| Crystal | Space group | Case | Theory | Result |
|---|---|---|---|---|
| cubic potassium mercury fluoride (KHgF3) | Pm-3m | - | DFT-r2SCAN | cell parameter a 4.518 Å; theoretical density 5.341 g cm⁻³; mean nearest-neighbor separation 2.446 Å |
| trigonal hafnium zirconium vanadium nitride (Hf3Zr2VN6) | P3m1 | (0001)-plane biaxial strain: +1% | DFT-r2SCAN | cell parameter a 3.136 Å; unit-cell edge length c 16.15 Å; theoretical density 10.30 g cm⁻³; mean nearest-neighbor separation 2.245 Å; minimum first-shell distance around Hf 2.254 Å; longest Hf bond length in the first coordination shell 2.273 Å |